According to GGA-PBE, AgCuNiSn (space group #25) (+3% strain along [001], no Poisson relaxation) has a mean distance to the closest neighbouring atom of 2.700 Å, a d_min(Cu–first shell) of 2.707 Å and a distance from Cu to its farthest first-shell neighbor of 3.128 Å.
At the GGA-PBEsol level, AgCuMn2Sb2 (space group P-4m2) (+1.5% biaxial strain in the (001) plane, other dimensions held) shows a mean distance to the closest neighbouring atom of 2.730 Å, a d_min(Ag–first shell) of 2.819 Å and a distance from Ag to its farthest first-shell neighbor of 2.905 Å.
At the GGA-PBE level, Ga3AlO6 (space group Cm) (+1.5% uniaxial strain along [001], other dimensions held) shows a mean distance to the closest neighbouring atom of 1.886 Å, a d_min(O–first shell) of 1.860 Å and a distance from O to its farthest first-shell neighbor of 2.110 Å.
According to GGA-PBE, ordered Hg₀.₈Zn₀.₂S (space group #160) (-2.4% biaxial (101̄0) strain at constant perpendicular cell length) has a mean distance to the closest neighbouring atom of 2.475 Å, a d_min(S–first shell) of 2.315 Å and a distance from S to its farthest first-shell neighbor of 2.546 Å.